Simulation summary

Within r2SCAN, interstitial hydrogen in Ta5N6 in P63/mcm (1 bar H2 atmosphere, in the absence of compound formation) (remark: not checked against measurements; the real crystal is probably full of vacancies, unlike this ideal one) is found to have a common logarithm of the equilibrium H-to-host atom ratio in solid solution at 100 °C of -14.0, a common logarithm of the equilibrium H-to-host atom ratio in solid solution at 400 °C of -9.5 and a common logarithm of the equilibrium H-to-host atom ratio in solid solution at 800 °C of -7.5.